Within hybrid DFT (HSE06), an O atom (bonded to 4 Hf at 2.07 to 2.43 Å; 2.7 Å from the defect's centre; 4.2 Å into the amorphous HfO2 from the SiO2/HfO2 interface nearest the channel's lower face) at an O vacancy (charge +1; spin moment 1 μB; 4.8 Å into the amorphous HfO2 from the SiO2/HfO2 interface nearest the channel's upper face) in a stack of HfO2/SiO2/(110) Si heterostructure (remark: one small model of the interface) is found to have an intrinsic-atomic-orbital (IAO) charge of O (ground state) of -0.81 e. Ag on Mg's site in MgO (Fm-3m) (net spin 1 μB at charge +2 and 2 μB at charge +1) was studied in DFT (r2SCAN) (remark: one charge would lose its carrier to a band; such values missed their lab check), where its effective phonon energy (charge +2, along the +2/+1 configuration coordinate) equals 55 meV, its relaxation energy (charge +1, from the geometry of charge +2) equals 1.08 eV, its Huang Rhys factor (charge +1, from the geometry of charge +2) equals 15, its effective phonon energy (charge +1, along the +2/+1 configuration coordinate) equals 63 meV and its emission width at 0 K (electron capture at charge +2) equals 0.70 eV. diffusion of the B interstitial or interstitialcy along the Σ5 (310)[001] symmetric tilt grain boundary in diamond-cubic Si (charge state +1) was studied in DFT (r2SCAN) (remark: not checked against measurements; no finite-size charge correction), where its migration barrier (along [001]) equals 0.86 eV, its migration barrier (along [1-30]) equals 0.81 eV and its migration barrier in the easiest direction minus the bulk's equals 0.07 eV. Within DFT (r2SCAN), Ir on Al's site in wurtzite AlN (P63mc) (net spin 2 μB at charge -2 and 1 μB at charge -3, in a metastable form at charge -3) (remark: such values missed their lab check) is found to have an emission width at 0 K (hole capture at charge -3) of 0.44 eV. Within r2SCAN ΔSCF on r2SCAN+rVV10 geometries, a Cl atom (in Cl3Si; bonded to Si; one of 2 alike) of reacted SiCl4 (split into Cl3Si (on Cu and O) and Cl (on Cu)) on bare Cu2O(111) (coverage 0.81 per nm²) (remark: not checked against measurements; another termination may be more stable; the surface is metastable, as it has a lower form; includes a rearrangement of the slab; other products may be lower; less sure, as electrons probably drifted into a level that the hole pulls down) is found to have a core-level Cl 2p3/2 binding-energy shift (relative to Cl bonded to Si in gaseous SiCl4) of -1.17 eV and a final-state (screening) part of the Cl 2p3/2 shift (relative to Cl bonded to Si in gaseous SiCl4) of -1.58 eV. A defect pair of a N-for-O substitution and a Si-for-In substitution in bixbyite indium(III) oxide (charge +4, C1 symmetry, local vibrational mode: the 3rd highest of 6 found about its light atoms) was studied in HSE06 at r2SCAN's lattice (remark: its lab check passed, but had no case like this; the defect has a further local mode, which wasn't calculated), where its harmonic wavenumber equals 882 cm-1. an As DB (AsGaIn back-bonded) near Al2O3/In0.5Ga0.5As(001) with As termination (1.3 Å into the In0.5Ga0.5As from interface 1, the upper As-terminated (001) face of In0.5Ga0.5As against Al2O3, total charge 0, reaction: among the atoms of As-H + HCl, a step that breaks As-H and As-H and forms H-H) was studied in HISS (remark: one path at one site in one model; a lower spin state wasn't relaxed; not checked against measurements), where its reaction energy (final less initial state) equals 1.07 eV. An O atom (bonded to 2 In, 1 Ga and 1 Zn; 3.31 Å from the defect) at an O vacancy (charge +2; the missing O was bonded to 1 Ga and 2 Zn; nearest metals Zn at 2.0 Å, Ga at 2.4 Å, Zn at 2.7 Å, Zn at 2.8 Å and Ga at 3.3 Å) in amorphous In-Ga-Zn-O (In:Ga:Zn = 2:1:3) was studied in DFT (r2SCAN) (remark: such values missed their lab check; a learned potential made the glass; includes a lasting rearrangement of the glass), where its quadrupole coupling C_Q of ¹⁷O equals 2.91 MHz and its field-gradient asymmetry η equals 0.14. Within hybrid DFT (HSE06), interstitial O near the Si(111)/SiO2 interface (on the a-SiO2 side, 5.6 Å from interface 2, bonds to Si: 2 at charge 0, 2 at charge -2) (remark: one site in one model; shallow levels aren't counted; the defect moves or rebonds away from this site; its depth differs with its charge) is found to have a stable charge with the Fermi level at the VBM of Si of 0.00 e and a stable charge with the Fermi level at the CBM of Si of -2 e. Within ωB97M-V/SMD//B3LYP-D4, OH⁻(aq) with N(CH3)4⁺(aq) cleaving the Si-Si bond of Si(OH)2-Si on an edge of a ten-atom silicon cluster capped with H modelling a (100) surface (explicit solvation by 3 extra waters, 1 molar etchant in preassociated form, associative channel) (remark: this method missed its lab check; the change with temperature is unreliable) is found to have a Gibbs energy barrier at 80 °C (largest rise from the reactants or any minimum reached first) of 57.1 kJ/mol and a log10 of the Eyring rate per bond in s⁻¹ (80 °C, 1 mol/L of preassociated etchant) of 4.4. Within ωB97M-V/SMD//B3LYP-D4, the aqueous Hf(OH)3-OHf(OH)3 + HF reaction (Hf–O cleavage, HfO2 cluster model) (1 explicit waters added, 1 mol/L etchant, incoming group attaches to the metal first) (remark: this method missed its lab check; includes the metal's uptake of water; the metal may hold too few waters; forms with a further bridge, which can be much lower, were left out) is found to have a Gibbs energy of the product complex relative to the separated reactants (25 °C) of -37.2 kJ/mol. Within harmonic transition-state theory on rev-vdW-DF2, the reaction C2H2* → 2 CH* on Si-terminated Mo3Si(110) precovered with 11.8 N per nm² (1.35 nm² cell) (remark: this method missed its lab check on clean surfaces' barriers; the surface itself rearranges; the layer rearranges into a higher form than its reference, and a lower one may exist; the layer has a lower arrangement that the search missed; the layer rearranges into a lower form than its reference; may include a further rebuilding of the surface) is found to have a log10 of the forward rate constant in s⁻¹ (200 °C) of -0.4, a log10 of the forward rate constant in s⁻¹ (300 °C) of 1.9, a log10 of the forward rate constant in s⁻¹ (400 °C) of 3.6 and a log10 of the backward rate constant in s⁻¹ (300 °C, per site at unit coverages) of -3.8. the transition state of the gas-phase reaction CoCp2 + SiCl(OSiH3)3 → CoCpCl + Si(OSiH3)3(cyclo[CHCHCHCHCH]) (doublet path; second reactant: a molecular model of a chloride; surface modeled: silica) was studied in ωB97X-D3(BJ), where its Si-C distance (forming bond) equals 1.89 Å and its Si-C Mayer bond order (forming bond) equals 0.91. The band of the Si-O stretch of OH bonded to Si (mixed with the bend of OH bonded to Si; motion of the slab's own bonds; 10 modes per cell) at the reacting site before the step O-H* + HfCp2Cl2 → O-Hf(C5H5)2Cl* + HCl on α-cristobalite SiO2(101) with 4.9 single silanols per nm² (1.6 nm² cell) was studied in rev-vdW-DF2, where its mean length of the stretching bonds equals 1.645 Å. Within RPBE + transition-state theory with a kT/h prefactor, a regular Al-O bond in the near-interface region of Al2SiO5 on the (0001) surface of GaN (1.1 Å into the amorphous Al2SiO5 from interface 2, the N face, (000-1), of GaN against Al2SiO5, total charge 0, reaction: Al-O + H2 → Al-H + H-O) (remark: one path at one site in one model; the bonds that change differ from those named; the products have a lower arrangement; not checked against measurements) is found to have a log10 of the zero-point-corrected reverse rate per second (at 125 °C) of 4.2 and a log10 of the zero-point-corrected reverse rate per second (at 400 °C) of 8.0. Within DFT (PBEsol), B at the Cu(111)/TaN(0001) coincidence interface with N-terminated WC-type TaN (Γ = 1/0.66 atoms/nm², 4:3 interface supercell, twisted by 30°, TaN lattice strained -0.6% and -0.6%) (remark: not checked against measurements; an idealized interface, with no sites tried inside the TaN) is found to have a segregation energy from an interstitial site in bulk Cu (negative if bound) (most stable site) of -1.54 eV. Within r2SCAN+rVV10, perovskite BaTiO3 with 1 Ga for Ti and 1 Ta for Ti in 8 formula units (lowest arrangement found, stress-free, space group Cm) (remark: not checked against measurements) is found to have a share of O in the valence band edge of 0.99, a share of Ti in the conduction band edge of 0.78, a share of Ta in the conduction band edge of 0.14 and a share of O in the conduction band edge of 0.07. the W_Ti defect at a head-to-tail 90° (101) domain wall in tetragonal PbTiO3 (defect charge +2, position (0.5, 0.5, 0.5) in the cell of the nonpolar reference structure, wall area per defect 89 Å²) was studied in r2SCAN on r2SCAN+rVV10 geometries (remark: not checked against measurements; the periodic cell distorts the wall's potential step; uncorrected for its images' field, which can attract the wall; a lower bound), where its highest overall climb for the wall to pass the defect (easier direction) equals 0.170 eV and its highest overall climb for the wall to pass the defect (harder direction) equals 0.278 eV. Within harmonic transition-state theory on optB88-vdW//rev-vdW-DF2, the decomposition of WCl5* to WCl4* + Cl* over silicon-terminated tetragonal WSi2(112) with preadsorbed tungsten (18.5 atoms/nm²) (cell cross-section 1.24 nm^2) (remark: the same calculation in rev-vdW-DF2 missed its lab check on clean surfaces' barriers; an adsorbed state may be short-lived; it may split as it lands; the layer is metastable; the saddle is mainly another motion than the bond's breaking; may be too fast, as any rise to the separated fragments isn't counted; further bonds break past the saddle) is found to have a log10 of the forward rate constant in s⁻¹ (200 °C) of 11.9, a log10 of the forward rate constant in s⁻¹ (300 °C) of 12.1 and a log10 of the forward rate constant in s⁻¹ (400 °C) of 12.2. HfO2:(Al,Ta) in the polar Pca2₁ phase, on 6.25% and 6.25% of cation sites respectively ((001) film with εxx = εyy = 0% in the film plane, one Hf28Al2Ta2O64 SQS supercell, homogeneous reversal via space group Pbcm, O atoms traversing the cation planes) was studied in r2SCAN+rVV10, where its volume per cation site (at the transition state) equals 31.99 Å³ and its calculated band gap (at the transition state) equals 4.21 eV. the gas-phase oxidative addition Ru(cymene) + PH3 → RuH(cymene)(PH2) (cymene: p-cymene) was studied in collision theory for hard spheres 5 Å across (remark: not checked against measurements; no saddle was found, and the real rate may be far lower; needs a change of spin, so may be far slower; may be far slower at low pressure), where its log10 of an upper bound on the rate constant in cm³ molecule⁻¹ s⁻¹ (100 °C, singlet path, high-pressure limit) equals -9.4, its log10 of an upper bound on the rate constant in cm³ molecule⁻¹ s⁻¹ (200 °C, singlet path, high-pressure limit) equals -9.3, its log10 of an upper bound on the rate constant in cm³ molecule⁻¹ s⁻¹ (300 °C, singlet path, high-pressure limit) equals -9.3 and its log10 of an upper bound on the rate constant in cm³ molecule⁻¹ s⁻¹ (400 °C, singlet path, high-pressure limit) equals -9.3. Within transition-state theory on ωB97M-V//r2SCAN+rVV10, the reaction O-Si(OEt)3* + H2O → O-Si(OH)(OEt)2* + EtOH (co-reactant's ligand exchange; following O-H* + Si(OEt)4 → O-Si(OEt)3* + EtOH; the grafted Si is bonded to two O of the surface) on m-HfO2(-111) surface with mixed hydroxylation, 2.3 bridging and 2.3 terminal OH per nm² (periodic surface cell, 1.31 nm²) (remark: r2SCAN+rVV10 missed its lab check on barriers; a higher saddle may lie on the way; the barrier may be largely the molecule's release from another site) is found to have a log10 of the rate of crossing the barrier in s⁻¹ (from the gas at 1 Torr, per free site, 400 °C) of -2.7, a log10 of the rate constant of crossing the barrier in s⁻¹ (from the adsorbed state, 100 °C) of -12.6, a log10 of the rate constant of crossing the barrier in s⁻¹ (from the adsorbed state, 200 °C) of -7.2, a log10 of the rate constant of crossing the barrier in s⁻¹ (from the adsorbed state, 300 °C) of -3.7 and a log10 of the rate constant of crossing the barrier in s⁻¹ (from the adsorbed state, 400 °C) of -1.2. The reaction Si2H6(g) → SiH3* + SiH3* (dissociative adsorption; SiH3 goes to the Ge atom and SiH3 to the Ga atom) at the two atoms of one dimer (bare Ge and bare Ga) on otherwise H-covered Ge(001)-2×1 (2.56 nm² cell) was studied in r2SCAN+rVV10, where its zero-point correction to the activation barrier (from the adsorbed state) equals -0.07 eV, its zero-point correction to the transition-state energy (relative to the separated reactants) equals -0.04 eV, its zero-point correction to the adsorption energy before reaction equals 0.03 eV and its zero-point correction to the reaction energy (from the separated reactants to the product) equals 0.00 eV. Cr hopping between interstitial positions in θ-aluminum oxide (C2/m) (path: the lowest for long-range travel along one line, charge 0) was studied in hybrid DFT (HSE06) (remark: a rival form or path lies close; the supercell may bias an open shell's anisotropy; not checked against measurements), where its slope of the migration barrier with tensile biaxial strain in the (001) plane equals 22 meV/% and its slope of the migration barrier with tensile strain under uniaxial stress along [100] equals -2 meV/%.